First-principles data

anisotropic Eliashberg theory in r²SCAN run on cubic ZrB12 (zirconium dodecaboride) (Fm-3m) finished: anisotropic Eliashberg Tc (r2SCAN) = 5.2 K [expt.: superconducting temperature = 5.82 K]
anisotropic Eliashberg theory in r²SCAN run on orthorhombic Pd3B (Pnma) finished: anisotropic Eliashberg Tc (r2SCAN) = 0.0 K
anisotropic Eliashberg theory in r²SCAN run on tetragonal PmPt2B2C (I4/mmm) finished: anisotropic Eliashberg Tc (r2SCAN) = 2.0 K
anisotropic Eliashberg theory in r²SCAN run on NbMo3N (P4/nmm) finished: anisotropic Eliashberg Tc (r2SCAN) = 10.9 K
anisotropic Eliashberg theory in r²SCAN run on cubic Tb4CuAl12 (Im-3m) finished: anisotropic Eliashberg Tc (r2SCAN) = 0.0 K
anisotropic Eliashberg theory in r²SCAN run on Y2Sc3Se5 (R-3m) finished: anisotropic Eliashberg Tc (r2SCAN) = 1.4 K
anisotropic Eliashberg theory in r²SCAN run on CaZn10In (I41/amd) finished: anisotropic Eliashberg Tc (r2SCAN) = 0.0 K
anisotropic Eliashberg theory in r²SCAN run on Ac3Pd4 (R-3) finished: anisotropic Eliashberg Tc (r2SCAN) = 0.2 K